Formula & System & Theory & Result \\
\hline
Si(111), with one F on each top Si atom & etch step (*Si)3Si• + COF2(g) → (*Si)3SiF + COF(g) (the dangling bond taking F from COF2), 1.15 nm² cell & r2SCAN+rVV10 & Si-F distance at the transition state (a bond that the reaction forms) 1.98 Å; F-C distance at the transition state (a bond that the reaction breaks) 1.67 Å; lower bound on the transition state's imaginary frequency 673 cm-1 \\
α-cristobalite SiO2(101) with 2.4 OSiMe3 and 2.4 OH per nm² & etch step (*O)Si(CH3)3 + HF(g) + HF(g) → *OH + HF(g) + SiF(CH3)3(g) (HF breaking the last Si-O back bond, with a second HF as the proton's relay), 1.63 nm² cell & r2SCAN+rVV10 & Si-F distance at the transition state (a bond that the reaction forms) 2.02 Å; F-H distance at the transition state (a bond that the reaction forms) 1.13 Å; O-H distance at the transition state (a bond that the reaction forms) 1.01 Å; F-H distance at the transition state (a bond that the reaction breaks, shorter of two) 1.14 Å; F-H distance at the transition state (a bond that the reaction breaks, longer of two) 1.53 Å; Si-O distance at the transition state (a bond that the reaction breaks) 1.95 Å \\